Calculated properties

We ran r²SCAN+rVV10 on the etch step (*N)SiF3 + HF(g) + HF(g) → *NH + HF(g) + SiF4(g) (HF breaking the last Si-N back bond, with a second HF as the proton's relay; once the site has reacted with 2 HF) on amorphous Si₃N₄ functionalized with NH₂ (4.3/nm²) and NH (4.3/nm²) (initial d(Si-F) = 1.57, 1.58, 1.59 Å and d(Si-N) = 1.68 Å at the reacting Si, 1.68 Å bond broken, cell area 1.16 nm²) (remark: its edge-sharing tetrahedra may be unusually reactive; one patch of a glass that a learned potential made; one site of one small amorphous model; the reference surface relaxed to a lower form; the surface is metastable, as it has a lower form) and found that its zero-point energy correction to the reaction energy from separated reactants to separated products is 0.08 eV.

We ran one-shot HSE06 on r²SCAN+rVV10 orbitals and geometries on a free-standing (112) slab of tetragonal (P42/nmc) Hf₀.₅Zr₀.₅O₂ with 8 cation layers (indexing basis (a, b, c) = (3.6, 3.6, 5.2) Å, interleaved Hf and Zr planes, ε_∥ = -1.5% (biaxial), both faces bare) (remark: not checked against measurements; the k-mesh can miss a band edge) and found that its mean electron affinity χ of the two faces, referenced to the bulk conduction band minimum is 1.96 eV.

When the Zn_{Sn}-N_{O} complex in rutile SnO₂ (charge state 0, total spin 1/2, approximate point group C1) is calculated with HSE06, the summed spin population Σρ(N) is 0.69 electrons, the summed spin population Σρ(O) is 0.30 electrons, the summed spin population Σρ(Sn) is 0.00 electrons and the summed spin population Σρ(Zn) is 0.01 electrons.

We ran r²SCAN on an ordered alloy with In on 1 of 16 Mo sites in Mo [#229] (charge-neutral Mo₁₅In cell with Pm-3m symmetry, uniaxial tensile loading along [100], all other stress components relaxed to zero) and found that its ε_trans (⊥ load, ⊥ [010]) at ε_axial = +12.5% is -3.7 % and its ε_trans (⊥ load, ⊥ [010]) at ε_axial = +15% is -4.6 %.

We ran r²SCAN+rVV10//rev-vdW-DF2 on SiH2Cl adsorbed on Si-terminated tetragonal WSi2(112) precovered with 4.0 N(CH3)2 per nm² (1.24 nm² cell) (remark: the same calculation in rev-vdW-DF2 missed its lab check on clean surfaces) and found that its formation energy (gas-phase references: SiH₄, HCl, H₂) is -1.35 eV and its adsorption energy relative to that on the clean surface (positive = destabilized) is 0.45 eV.

We ran HSE06 on the V_{O}-Si_{Y} complex in cubic Y₂O₃ (charge +2, spin 1/2, on the Y site with 6 O at a mean 2.28 Å, about C1 symmetry, nucleus: O with 4 Y at 2.19 to 2.34 Å, 2.19 Å from the atom with the most spin) (remark: the sign means little, as η is near 1) and found that its ¹⁷O quadrupolar coupling constant C_Q is -0.77 MHz and its quadrupolar asymmetry parameter η_Q is 0.92.

When the Zn_{Ga}-Li_{Ga} complex in beta-Ga₂O₃ (charge 0, spin 1/2, on the Ga site with 4 O at a mean 1.84 Å and the Ga site with 4 O at a mean 1.84 Å, about C1 symmetry, nucleus: Ga with 6 O at 1.94 to 2.09 Å, 1.98 Å from the atom with the most spin) is calculated with r²SCAN on HSE06 geometries, the ⁶⁹Ga nuclear quadrupole coupling eQV_zz/h is 11.6 MHz and the net spin within the atom's Voronoi cell is -0.005 electrons.

When an O atom (bonded to 2 In and 2 Zn; 3.42 Å from the defect) at an O vacancy (charge 0; the missing O was bonded to 1 In, 1 Ga and 1 Zn; nearest metals Ga at 1.4 Å, Zn at 1.6 Å, In at 2.1 Å, Zn at 3.3 Å and Zn at 3.4 Å) in amorphous InGaZnO_x (In/Ga/Zn molar ratio 5/1/3) is calculated with HSE06 on r²SCAN geometries (remark: such values missed their lab check; a learned potential made the glass), the ¹⁷O NMR quadrupolar coupling parameter C_Q is 4.19 MHz.

When Al(C2H5)2F adsorbed on Al-terminated NiAl(100) is calculated with rev-vdW-DF2 (remark: this method missed its lab check; some starts fell apart, so it may be short-lived), the adsorbate binding energy (negative = attractive) is -2.12 eV and the formation energy ΔE_f with respect to solid aluminum and gaseous CH₄, HF and H₂ is -0.61 eV.

When a Hf atom (bonded to 5 O at 1.97 to 2.23 Å; bonded to the added O; 2.6 Å into the monoclinic HfO2(001) from the electrode's outer plane) at interstitial O (0.9 Å outside the electrode's outer plane) in a stack of HfO₂ (monoclinic, (001) orientation) between TiN(111) electrode layers is calculated with LAK ΔSCF on r²SCAN geometries (remark: atoms' shifts narrowly missed their lab check; one small model of the interface; a final state screened by an electron from the metal, up to 1 eV under the poorly screened one; the oxide's binding energies are probably too high), the ΔBE (Hf 4f, Fermi-referenced solid minus vacuum-referenced HfF₄ gas) is -9.21 eV.

We ran HSE06 on r²SCAN geometries on an O atom (bonded to 2 Ga and 1 Zn; 2.72 Å from the defect) at interstitial H (charge -1; as H on metal; nearest metals Ga at 1.5 Å, Ga at 2.5 Å, Ga at 2.8 Å, Ga at 3.0 Å and Ga at 3.1 Å) in amorphous Ga-Zn-O with Ga:Zn = 2:1 (remark: such values missed their lab check; a learned potential made the glass; usually not the lowest form at this charge) and found that its ¹⁷O NMR quadrupolar coupling parameter C_Q is 6.69 MHz.

We ran r²SCAN on r²SCAN+rVV10 geometries on a C atom (bonded to 3 H and C; one of 2 alike) of intact adsorbed SiMe3(NEt2) on bare W(110) slab (coverage = 0.88/nm2) (remark: the hole is probably overscreened in this small cell; a charge-transfer final state, so the main line may lie higher) and found that its Bader atomic charge q(C) in the core-hole final state, hole charge counted is -1.11 e and its increase in the adsorbate's Bader electron population with the core hole (an overestimate of the charge transfer) is 0.43.

We ran HSE06 ΔSCF on r²SCAN+rVV10 geometries on an N atom (in C4H13N2OZr; bonded to 2 C and Zr; accepting an H bond from O; one of 2 alike) of the adsorbed product of the step O-Zr(NMe2)3* + H2O → O-Zr(NMe2)2(OH)* + HNMe2 (earlier: Zr(NMe2)4 binds at O-H and loses NMe2 as HNMe2) on hydroxyl-covered hexagonal La₂O₃(0001) bearing 10.0 OH groups per square nanometer (coverage = 0.83/nm2) (remark: its lab check passed, but had no case like this; one of several forms of this termination; the surface is metastable, as it has a lower form; the product may have lower forms; a little less sure, as it converged slowly) and found that its N 1s binding energy (referenced to the vacuum level of the adsorbate-free surface, calibrated to one measured line) is 400.92 eV.

We ran harmonic transition-state theory on optB88-vdW//rev-vdW-DF2 on the reaction HCOOH* → HCOO* + H* on Ru(10-15) precovered with 0.6 cymene per nm² (1.69 nm² cell, cymene: p-cymene) (remark: the same calculation in rev-vdW-DF2 missed its lab check on clean surfaces' barriers; an adsorbed state may be short-lived; the search may have missed a lower arrangement of the layer) and found that its decadic logarithm of the forward rate coefficient in s⁻¹ at 200 °C is 8.7, its decadic logarithm of the forward rate coefficient in s⁻¹ at 300 °C is 9.5 and its decadic logarithm of the forward rate coefficient in s⁻¹ at 400 °C is 10.1.

We ran RPBE on r²SCAN geometries on Ta-site Pd in amorphous Ta₅₀C₂₅N₂₅ (site-averaged) (remark: not checked against measurements; a learned potential made the glass; some hops end in hardly any well; some hops differ from the host atom's; only 2 sites gave a value; sites were chosen for an easy hop of the host's atom) and found that its E_a(vacancy hop) − E_a(Ta self-hop), from barrier difference minus vacancy binding is -1.05 eV.

When a shorted capacitor of polar (Pca21) HfO2 (001) between Ir(110) electrodes (8 cation planes thick, fcc Ir strained to fit the film, abrupt single-domain model, polarization counted from cubic fluorite, polarized from bottom to top, with one O moved from the film's outermost layer into the electrode at the bottom interface, one per 79 Å², neutral cell) is calculated with LDA on r²SCAN+rVV10 geometries (remark: the same calculation in r2SCAN+rVV10 missed its lab check), the energy cost of moving the O atom from the film into the electrode is 4.60 eV.

When intact adsorbed dicobalt hexacarbonyl tert-butylacetylene on (1̄11)-oriented monoclinic HfO₂ after surface hydroxylation (2.3 × 10¹⁴ terminal and 2.3 × 10¹⁴ bridging OH groups/cm²) (coverage = 0.76/nm2) is calculated with r²SCAN on r²SCAN+rVV10 geometries, the adsorbate-induced vacuum level shift relative to the adsorbate-free surface is -0.65 eV.

When the reaction HI(g) → I(surface) + 1/2 H2(g) on InP(110) slab, initially bare, with I surface coverage of 8.2 atoms per square nanometre (surface unit cell of 1.47 nm²) is calculated with r²SCAN+rVV10 (remark: this method missed its lab check on metals; a rebuilt layer, which a real surface needn't reach), the average reaction energy from zero to this coverage is -1.18 eV.

We ran r²SCAN+rVV10 on rev-vdW-DF2 geometries on an ordered monolayer of the thiol C10H5F17S (R-SH → RS* + ½ H2, R = 1H,1H,2H,2H-perfluorodecyl) on bare Cu(110) (3.19 molecules per nm², 2 per cell) (remark: this kind of calculation missed its lab check; without the metal adatoms that real thiolates bind; such changes were mostly too negative; a thicker slab binds a little more weakly) and found that its work function difference (coated minus uncoated) is 0.73 eV.

When the reaction O-H* + O-Sn(OH)3* → (O)2Sn(OH)2* + H2O (condensation; following O-H* + SnCl4 → O-SnCl3* + HCl and then O-SnCl3* + H2O → O-SnCl2(OH)* + HCl and then O-SnCl2(OH)* + H2O → O-SnCl(OH)2* + HCl and then O-SnCl(OH)2* + H2O → O-Sn(OH)3* + HCl; the grafted Sn is bonded to one O and one OH of the surface) on amorphous SiO2 with 4.1 OH per nm² (1.45 nm² cell) is calculated with HSE06-D3(BJ)//r²SCAN+rVV10 (remark: not checked against measurements; one patch of a glass that a learned potential made), the reaction energy to the separated products is 0.42 eV, the reaction energy to the adsorbed products, before desorption is -0.36 eV and the ΔE_des (gaseous product) is 0.79 eV.

We ran ωB97X-D3(BJ) on the gas-phase oxidative addition NbCp(CO)3 + H2O → NbHCp(OH)(CO)3 and found that its reaction entropy change ΔS at 298 K and a pressure of 1 bar is -151.6 J/(mol K) and its ΔZPE_rxn is -0.5 kJ mol⁻¹.

When the reaction of adsorbed NH₃ with adsorbed iodine to form adsorbed NH₂ and adsorbed HI on Al/Cu-terminated θ-CuAl₂(101) is calculated with harmonic transition-state theory on RPBE//rev-vdW-DF2 (remark: only an estimate, as no saddle converged), the log10 of the forward reaction rate per site in s⁻¹ at unit coverages and 200 °C is -3.1, the log10 of the forward reaction rate per site in s⁻¹ at unit coverages and 300 °C is -0.4, the log10 of the forward reaction rate per site in s⁻¹ at unit coverages and 400 °C is 1.6 and the log10 of the reverse reaction rate per site in s⁻¹ at unit coverages and 300 °C is 10.1.

We ran HSE06 on C_O with added H near the a-Al₂O₃/a-InGaZnO₄ interface (3.5 angstroms inside the InGaZnO₄ (amorphous) from interface 2) (remark: one site in one model; includes a wider rearrangement of the stack; an unsure charge correction; the passivant doesn't stay bonded at the defect; not checked against measurements) and found that its E_b(H) referenced to H interstitial 4.7 Å inside a-InGaZnO₄, bound > 0, E_F = E_V of a-InGaZnO₄ is -0.90 eV, its binding energy (positive if bound) relative to interstitial H 4.7 Å into the amorphous InGaZnO₄, Fermi level at mid-gap of amorphous InGaZnO₄ is -0.90 eV and its binding energy (positive if bound) relative to interstitial H 4.7 Å into the amorphous InGaZnO₄, Fermi level at the CBM of amorphous InGaZnO₄ is -0.42 eV.

We ran rev-vdW-DF2 on an isolated Sb adatom on the clean p(2×2) buckled-dimer Si(100) surface (unreacted with the surface) (remark: the same calculation in r2SCAN+rVV10 missed its lab check; the intact adatom is only metastable) and found that its single-atom adsorption strength relative to the gas-phase atom (higher = more strongly bound) is 2.96 eV.